Computed values

When PbSb2O6-type SrSb2O6 (P-31m) (at 300 K) is calculated with r2SCAN, the lattice thermal conductivity is 10 W/(m K), the isotopically pure lattice thermal conductivity is 10 W/(m K), the lattice thermal conductivity in 100 nm grains is 6.9 W/(m K), the lattice thermal diffusivity is 4.8 mm²/s, the isochoric heat capacity is 2.12 MJ/(m³ K) and the heat capacity weighted anharmonic linewidth percent of frequency is 0.96. We ran r2SCAN+U on SrZnVF6 (P312) (at 300 K) and found that its lattice thermal conductivity (a) is 3.4 W/(m K), its lattice thermal conductivity (b) is 3.4 W/(m K) and its lattice thermal conductivity (c) is 3.0 W/(m K). We ran r2SCAN on PdInTaO<sub>6</sub> (P4<sub>2</sub>nm, #102) (evaluated at temperature T = 600 K) and found that its lattice thermal conductivity (a) is 7.2 W/(m K), its lattice thermal conductivity (b) is 7.2 W/(m K) and its lattice thermal conductivity (c) is 7.6 W/(m K). When zirconium nitride iodide (R-3m, #166) (evaluated at temperature T = 300 K) is calculated with r2SCAN+rVV10, the lattice thermal conductivity (a) is 16 W/(m K), the lattice thermal conductivity (b) is 16 W/(m K) and the lattice thermal conductivity (c) is 1.7 W/(m K). We ran r2SCAN on Ho2CuGe4O12 (P-1) (at 600 K) and found that its lattice thermal conductivity is 2.2 W/(m K), its isotopically pure lattice thermal conductivity is 2.2 W/(m K), its lattice thermal conductivity in 100 nm grains is 1.9 W/(m K), its lattice thermal diffusivity is 0.75 mm²/s, its isochoric heat capacity is 2.88 MJ/(m³ K) and its heat capacity weighted anharmonic linewidth percent of frequency is 4.6. We ran r2SCAN+U on SrZnMn(PO<sub>4</sub>)<sub>2</sub> (P-1, #2) (evaluated at temperature T = 600 K) and found that its lattice thermal conductivity (a) is 1.5 W/(m K), its lattice thermal conductivity (b) is 1.4 W/(m K) and its lattice thermal conductivity (c) is 1.4 W/(m K). We ran r2SCAN+U on FeCrIrO<sub>6</sub> (P-31c, #163) (evaluated at temperature T = 600 K) and found that its lattice thermal conductivity is 3.0 W/(m K), its isotopically pure lattice thermal conductivity is 3.0 W/(m K), its lattice thermal conductivity in 100 nm grains is 2.5 W/(m K), its lattice thermal diffusivity is 0.79 mm²/s, its isochoric heat capacity is 3.73 MJ/(m³ K) and its heat capacity weighted anharmonic linewidth percent of frequency is 3.9. When Ag<sub>3</sub>(AsO<sub>4</sub>)<sub>2</sub> (P2<sub>1</sub>/c, #14) (evaluated at temperature T = 300 K) is calculated with r2SCAN, the lattice thermal conductivity (a) is 1.6 W/(m K), the lattice thermal conductivity (b) is 1.4 W/(m K) and the lattice thermal conductivity (c) is 1.8 W/(m K). When CaSnSe<sub>3</sub> (R-3, #148) (evaluated at temperature T = 300 K) is calculated with r2SCAN+rVV10, the lattice thermal conductivity (a) is 2.4 W/(m K), the lattice thermal conductivity (b) is 2.4 W/(m K) and the lattice thermal conductivity (c) is 2.1 W/(m K). When GeSbS (Pnna) (at 600 K) is calculated with r2SCAN+rVV10, the lattice thermal conductivity is 1.1 W/(m K), the isotopically pure lattice thermal conductivity is 1.2 W/(m K), the lattice thermal conductivity in 100 nm grains is 0.81 W/(m K), the lattice thermal diffusivity is 0.81 mm²/s, the isochoric heat capacity is 1.41 MJ/(m³ K) and the heat capacity weighted anharmonic linewidth percent of frequency is 3.1. We ran r2SCAN+U on MnTi4(PO4)6 (R-3) (at 300 K) and found that its lattice thermal conductivity is 1.8 W/(m K), its isotopically pure lattice thermal conductivity is 1.8 W/(m K), its lattice thermal conductivity in 100 nm grains is 1.7 W/(m K), its lattice thermal diffusivity is 0.87 mm²/s, its isochoric heat capacity is 2.10 MJ/(m³ K) and its heat capacity weighted anharmonic linewidth percent of frequency is 3.8. When CuAl<sub>3</sub>P<sub>2</sub>Se<sub>2</sub> (P-4m2, #115) (evaluated at temperature T = 300 K) is calculated with r2SCAN, the lattice thermal conductivity is 9.3 W/(m K), the isotopically pure lattice thermal conductivity is 9.5 W/(m K), the lattice thermal conductivity in 100 nm grains is 4.9 W/(m K), the lattice thermal diffusivity is 5.4 mm²/s, the isochoric heat capacity is 1.71 MJ/(m³ K) and the heat capacity weighted anharmonic linewidth percent of frequency is 1.1. We ran r2SCAN+rVV10 on In<sub>4</sub>As<sub>3</sub>P (Pmm2, #25) (evaluated at temperature T = 300 K) and found that its lattice thermal conductivity is 28 W/(m K), its isotopically pure lattice thermal conductivity is 28 W/(m K), its lattice thermal conductivity in 100 nm grains is 6.5 W/(m K), its lattice thermal diffusivity is 19 mm²/s, its isochoric heat capacity is 1.42 MJ/(m³ K) and its heat capacity weighted anharmonic linewidth percent of frequency is 0.89. When Na<sub>6</sub>WP<sub>4</sub> (P6<sub>3</sub>mc, #186) (evaluated at temperature T = 600 K) is calculated with r2SCAN, the lattice thermal conductivity is 1.1 W/(m K), the isotopically pure lattice thermal conductivity is 1.1 W/(m K), the lattice thermal conductivity in 100 nm grains is 0.91 W/(m K), the lattice thermal diffusivity is 0.61 mm²/s, the isochoric heat capacity is 1.74 MJ/(m³ K) and the heat capacity weighted anharmonic linewidth percent of frequency is 5.3. We ran r2SCAN+U on BaFe<sub>2</sub>(PO<sub>4</sub>)<sub>2</sub> (P1, #1) (evaluated at temperature T = 600 K) and found that its lattice thermal conductivity is 1.8 W/(m K), its isotopically pure lattice thermal conductivity is 1.8 W/(m K), its lattice thermal conductivity in 100 nm grains is 1.6 W/(m K), its lattice thermal diffusivity is 0.60 mm²/s, its isochoric heat capacity is 2.94 MJ/(m³ K) and its heat capacity weighted anharmonic linewidth percent of frequency is 5.0. When ZnVO<sub>3</sub> (Pnma, #62) (evaluated at temperature T = 300 K) is calculated with r2SCAN+U, the lattice thermal conductivity (a) is 5.5 W/(m K), the lattice thermal conductivity (b) is 5.1 W/(m K) and the lattice thermal conductivity (c) is 5.2 W/(m K).